DFT results

formula; case; functional; remark; net growth per cycle (GPC) of Rh at 200 °C [atoms/nm²]; net growth per cycle (GPC) of Rh at 300 °C [atoms/nm²]; net growth per cycle (GPC) of Rh at 400 °C [atoms/nm²]
thermal ALD of Rh on Rh(111) using Rh(Me-amd)(CO)2 and O3; doses: 10 Pa for 2 s then 100 Pa for 10 s, with 5 s purges, Me-amd: N,N'-dimethylacetamidinate; a mean-field microkinetic model on RPBE//rev-vdW-DF2 (worse than guessing on published processes); "this model missed its lab check; the model has no sink for the precursor's carbon, so any that stays limits growth; unlimited, CVD-like growth from an endless supply of gas, with solid C favoured"; 33; 46; 35